formula & case & functional & magnetic moment within the NH's atomic spheres (at 59.51 fs) [μB] & magnetic moment within the NH's atomic spheres (at 74.95 fs) [μB] & magnetic moment within the NH's atomic spheres (at 91.82 fs) [μB] \\
\hline
β-Si$_{3}$N$_{4}$(0001) surface with 6.0 OH/nm² and 6.0 NH/nm² & recoil ejection of NH from the surface, single trajectory, recoil energy 11.47 eV, whole NH group kicked along the outward surface normal, 2 N–Si bonds to the surface, group's N atom 1.35 Å below the topmost atom, 1.50 nm² cell, 0 K & r2SCAN molecular dynamics & 1.23 & 1.26 & 1.26 \\